Calculated properties

| Formula | Symmetry | System | Theory | Remark | Valence band maximum below the vacuum level [eV] |
|---|---|---|---|---|---|
| Pb<sub>6</sub>S<sub>2</sub>SeTe<sub>3</sub> (010) surface | #12 | 19.7 Å thick film | r2SCAN+rVV10 | - | 4.66 |
| InSb2S4F | - | sheet | PBEsol | - | 5.95 |
| Li2PdI6 | - | K substituting for Li in a sheet, 1 in 8 | TM | - | 6.27 |
| Cu2SiTe3 | Fdd2 | (010) surface, 12.5 Å film | SCAN+rVV10 | - | 5.04 |
| YAlCO | P63mc | (11-20) surface, 8.6 Å film | r2SCAN | - | 3.45 |
| MoWS<sub>2</sub>Se<sub>2</sub> | #12 | 2D sheet, 3 layers thick | r2SCAN | doubtful | 4.88 |
| Ca<sub>2</sub>NCl (calcium nitride chloride) | #194 | (11-20) slab, 9.0 Å thick film | PBEsol | - | 3.14 |
| MoLuO<sub>4</sub>Cl (010) surface | #2 | 11.9 Å thick film | r2SCAN+SOC | - | 8.31 |
| BiSc<sub>2</sub>SbO<sub>8</sub> (010) surface | #65 | 10.4 Å thick film | TM | - | 7.23 |
| Ca<sub>2</sub>SrTe<sub>3</sub> (010) surface | #71 | 16.1 Å thick film | optB88-vdW | - | 4.75 |
| CdHgS2 | I-42d | (110) surface, 6.2 Å film | HISS | - | 6.58 |
| Cd<sub>3</sub>Mg<sub>2</sub>Se<sub>2</sub>Te<sub>3</sub> (010) surface | #44 | 8.9 Å thick film | r2SCAN+rVV10 | - | 5.84 |